A vacancy–Mn defect pair (v_N–Mn_Ga) in wurtzite gallium nitride (charge 0, spin 5/2, about Cs symmetry, nucleus: Ga with 4 N at 1.94 to 1.97 Å, 5.13 Å from the atom with the most spin) was studied in DFT-HSE06 (remark: the isotropic part lacks core polarization), where its gallium-69 contact hyperfine constant equals 4.36 MHz and its ⁶⁹Ga anisotropic hyperfine parameter b (A∥ = a + 2b) equals 0.53 MHz.